| Compound | Space group | Case | Functional | Result |
|---|---|---|---|---|
| silver chloride AgCl₄ | C2/m | - | r2SCAN+D3(BJ) | energy of formation -0.3 eV per atom |
| MgCd₃SSe₃ | P3m1 | -3% biaxial strain in the (0001) plane | r2SCAN+rVV10 | mean electron mass 0.14 electron masses |